First-principles data

| compound | space group | functional | result |
|---|---|---|---|
| Ti3Fe2Cu | P4/mmm, #123 | r2SCAN meta-GGA | mean spins by Hirshfeld partitioning (Fe) 1.43 μB |
| VRuPt2 | Pmmn, #59 | r2SCAN meta-GGA | mean spins by Hirshfeld partitioning (V) 0.75 μB |
| Y6VBi2 | P-62m, #189 | r2SCAN meta-GGA | mean spins by Hirshfeld partitioning (V) 2.74 μB |
| Zr4FeSi | P4/mcc, #124 | r2SCAN meta-GGA | mean spins by Hirshfeld partitioning (Fe) 2.04 μB |